{"compound": "silylated SiO₂ (α-cristobalite, (101) face) with 2.4 –OSi(CH₃)₃ and 2.4 residual OH per nm²", "system": "surface O atom (bonded to H and Si, and to In of the adsorbate; 3.4 Å below the adsorbate-free surface's top heavy atom) beside intact adsorbed InMe3, coverage 0.61 per nm²", "method": "PBEsol ΔSCF on r²SCAN+rVV10 geometries", "remark": "its lab check passed, but had no case like this; one of several forms of this termination", "core-level O 1s binding energy (from the vacuum level of the adsorbate-free surface, calibrated to one measured line) [eV]": 538.11, "core-level O 1s binding-energy shift (relative to the substrate's own line) [eV]": 0.89}
{"compound": "silicon", "system": "Al–Fe complex (Al_Si–Feᵢ), charge +1, spin 2, about Cs symmetry, nucleus: Si with 4 Si at 2.34 to 2.41 Å and 1 Fe at 2.47 Å, 2.47 Å from the atom with the most spin, mean of 2 alike", "method": "hybrid DFT (HSE06)", "remark": "the isotropic part lacks core polarization", "principal ²⁹Si hyperfine value (smallest in size) [MHz]": 1.33, "principal ²⁹Si hyperfine value (middle in size) [MHz]": 3.07, "principal ²⁹Si hyperfine value (largest in size) [MHz]": 5.20}
{"compound": "aqueous reaction with reactants Si(NH₂)₃(NHBH₂) and H₂O and products BH₂(NH₂) and Si(OH)(NH₂)₃", "system": "undissociated molecules at 1 mol/L in pure water, no explicit solvent", "method": "PBE0-D3(BJ)/SMD//B3LYP-D4", "remark": "checked against only a few measurements", "Gibbs energy of reaction at 25 °C [kJ/mol]": -55.0}
{"compound": "amorphous phase of InGaZnO₄ (3 K/ps quench)", "system": "Zn atom (bonded to 4 O and 1 H; to 4 O without the defect; 1.84 Å from the defect) at interstitial H (charge -1; as H on metal; nearest metals Ga at 1.6 Å, Zn at 1.8 Å, Zn at 2.5 Å, Ga at 2.6 Å and Zn at 2.7 Å)", "method": "LAK on r²SCAN geometries", "remark": "such values missed their lab check; a learned potential made the glass; usually not the lowest form at this charge", "quadrupole coupling C_Q of ⁶⁷Zn [MHz]": 15.6}
{"compound": "clean Ru(0001) surface", "system": "tricarbonyl(1,3-cyclohexadiene)ruthenium adsorbed on a full inhibitor layer of butylphosphonic acid (bound by BuPO3H2 → PC4H10O3* + ½ H2; 5.7 per nm²), less one molecule per cell,, 1.57 nm² cell", "method": "transition-state theory on r²SCAN+rVV10", "remark": "not checked against measurements; the reference layer relaxed to a lower form; with estimated vibrations", "log10 of the rate constant of molecular desorption in s⁻¹ (150 °C)": 12.6}
{"compound": "the gas-phase dissociation BMe2F → BMeF + CH3", "method": "ωB97M-V//ωB97X-D3(BJ)", "remark": "not checked against measurements", "bond dissociation energy at 0 K [eV]": 4.59}
{"compound": "4-monolayer-thick MoS₂ film with AbA BcB CaC BcB stacking order", "system": "sites lettered from the bottom, anions in capitals", "method": "r²SCAN+rVV10", "lattice constant (fixed at the lone layer's) [Å]": 3.171, "electrostatic potential step (vacuum above minus below) [mV]": -56.0, "out-of-plane 2D polarization (positive upward) [pC/m]": -0.496}
{"compound": "isolated neutral Cl–Rh diatomic system", "system": "lowest electronic state found, relative to the separate atoms", "method": "scalar-relativistic ωB97M-V", "remark": "not checked against measurements", "interaction energy (1.2 Å apart) [eV]": 39.34, "interaction energy (1.3 Å apart) [eV]": 23.81, "interaction energy (1.4 Å apart) [eV]": 13.84, "interaction energy (1.5 Å apart) [eV]": 7.340, "interaction energy (1.6 Å apart) [eV]": 3.099, "interaction energy (1.8 Å apart) [eV]": -1.396}
{"compound": "gas-phase reaction GaCl2(NH2) → GaCl(NH2) + Cl", "method": "r²SCAN-D4//PBE0-D3(BJ)", "remark": "not checked against measurements", "bond dissociation enthalpy at 298 K [kJ/mol]": 417.0}
{"compound": "homogeneous gas reaction in which Rh(CH₂CHCH₂)(CO)₂ oxidatively adds CH₃CH₂I to afford Rh(CH₂CHCH₂)(C₂H₅)I(CO)₂", "method": "PBE0-D3(BJ)//ωB97X-D3(BJ)", "remark": "the same calculation in ωB97M-V missed its lab check on activation energies; backside and radical paths weren't searched", "activation enthalpy at 298 K (from separated reactants, singlet path) [kJ/mol]": 134.9}
{"compound": "amorphous In-Ga mixed oxide with a molar In-to-Ga ratio of 2:1", "system": "O atom (bonded to 4 In; 3.23 Å from the defect) at an O vacancy holding one H (charge -1; as H on metal; the missing O was bonded to 2 In and 1 Ga; nearest metals In at 1.8 Å, In at 2.2 Å, Ga at 2.9 Å, Ga at 3.2 Å and Ga at 3.2 Å)", "method": "DFT (r2SCAN)", "remark": "such values missed their lab check; a learned potential made the glass; it may ionize in a larger cell; metals trap two of the electrons, and in HSE06 such forms are almost never as stable as charge +1", "quadrupole coupling C_Q of ¹⁷O [MHz]": 2.03, "field-gradient asymmetry η": 0.70}
{"compound": "gaseous HfCl2(NEtMe)⁻", "system": "anion of: dichloro(ethylmethylamido)hafnium", "method": "ωB97M-V//ωB97X-D3(BJ)", "ground-state spin multiplicity": 1}
{"compound": "amorphous In-Ga-Zn oxide (In:Ga:Zn = 1:1:2)", "system": "O atom (bonded to 1 Ga and 2 Zn; 3.86 Å from the defect) at an O vacancy holding two H (charge +2; as one H on metal and a hydroxyl; the missing O was bonded to 2 In and 2 Zn; nearest metals Zn at 1.8 Å, In at 2.1 Å, In at 2.4 Å, Zn at 3.0 Å and Ga at 3.4 Å)", "method": "DFT (r2SCAN)", "remark": "not checked against measurements; a learned potential made the glass; without the cell's charged background, about 0.2 eV higher per unit of positive charge; with the core hole its sign may differ", "initial-state O 1s binding-energy shift (relative to its element's mean in the defect-free film) [eV]": -0.29, "initial-state O 1s binding-energy shift (relative to the same atom without the defect) [eV]": 0.12}
{"compound": "Ru at the Σ11 (332)[1-10] symmetric tilt grain boundary in fcc Cu", "system": "substituting for Cu 0.7 Å from the boundary plane, one solute atom per 1.20 nm²", "method": "DFT (r2SCAN)", "remark": "this method missed its lab check", "segregation energy from a substitutional site in bulk Cu (negative if bound) [eV]": 0.01}
{"compound": "Mo(110), with half a layer of O in threefold hollows (2×1)", "system": "surface Mo atom (bonded to O and 10 Mo, and to Cl of the adsorbate; 1.1 Å below the adsorbate-free surface's top heavy atom) beside intact adsorbed SiMe3Cl, coverage 0.89 per nm²", "method": "r²SCAN+rVV10", "remark": "at best metastable, as a reacted form is lower", "bond length Mo-O [Å]": 2.06, "shortest bond length Mo-Mo [Å]": 2.60, "longest bond length Mo-Mo [Å]": 3.21, "bond length Mo-Cl (to the adsorbate) [Å]": 2.82}
{"compound": "gas-phase reaction Mn(SiH3)(CO)5 → Mn(SiH3)(CO)4 + CO", "method": "ωB97M(2)//PBE0-D3(BJ)", "remark": "this method missed its lab check", "bond dissociation enthalpy at 298 K [kJ/mol]": 221.1}
{"compound": "loss of one H atom from adsorbed SiHCl to the surface, forming SiCl* and H*, on Si-terminated NbSi₂(101̄2)", "method": "optB88-vdW//rev-vdW-DF2", "remark": "not checked against measurements", "reaction energy (each species adsorbed separately) [eV]": -0.42}
{"compound": "the reaction Ir(Me-amd)* + H* → Ir* + HMe-amd* on Ir(111)", "system": "HMe-amd: N,N'-dimethylacetamidine, Me-amd: N,N'-dimethylacetamidinate", "method": "r²SCAN+rVV10//rev-vdW-DF2", "remark": "the same calculation in rev-vdW-DF2 missed its lab check; the saddle is only one stage's, and another may be higher; DFT didn't follow the whole path", "activation barrier from the separately adsorbed reactants [eV]": 1.28}
{"compound": "dissociative electron attachment to gas-phase RuI(CO)₄ producing RuI(CO)₃⁻ and CO", "method": "PBE0-D3(BJ)//ωB97X-D3(BJ)", "remark": "not checked against measurements", "thermochemical threshold energy at 0 K [eV]": -1.58}
{"compound": "gas-phase reaction [ZnH(vinyl)]2 → 2 ZnH(vinyl)", "method": "PBE0-D3(BJ)", "remark": "not checked against measurements", "dissociation enthalpy at 298 K [kJ/mol]": 40.7, "reaction entropy at 298 K and 1 bar [J/(mol K)]": 149}
{"compound": "loss of one F atom from adsorbed SiHF₃ to the surface, forming SiHF₂* and F*, on Si-terminated TaSi₂(101̄2)", "method": "optB88-vdW//rev-vdW-DF2", "remark": "not checked against measurements", "reaction energy (each species adsorbed separately) [eV]": -0.06}
{"compound": "CH₃ adsorbed on the (131) surface of C54-phase TiSi₂ with mixed Si/Ti termination (lattice parameters a < b < c)", "method": "r²SCAN+rVV10//rev-vdW-DF2", "remark": "the same calculation in rev-vdW-DF2 missed its lab check on binding energies", "harmonic free energy of adsorption at 10 Pa (200 °C) [eV]": -0.98, "harmonic free energy of adsorption at 10 Pa (300 °C) [eV]": -0.74, "harmonic free energy of adsorption at 10 Pa (400 °C) [eV]": -0.50}
{"compound": "an adatom of Cl on free-standing monolayer GaS", "method": "rev-vdW-DF2", "remark": "such values missed their lab check", "transition level above valence band (+1/0) [eV]": 1.08, "transition level below conduction band (+1/0) [eV]": 1.35, "transition level relative to the vacuum level (+1/0) [eV]": -5.37, "transition level above valence band (0/-1) [eV]": 1.28, "transition level below conduction band (0/-1) [eV]": 1.15, "transition level relative to the vacuum level (0/-1) [eV]": -5.16}
{"compound": "isolated neutral Pd–Bi diatomic system", "system": "lowest electronic state found, spin-unrestricted", "method": "scalar-relativistic Hartree-Fock", "remark": "unlike r2SCAN's", "net number of unpaired spins (0.6 Å apart)": 3, "net number of unpaired spins (1.8 Å apart)": 3, "net number of unpaired spins (2 Å apart)": 3, "net number of unpaired spins (2.2 Å apart)": 3}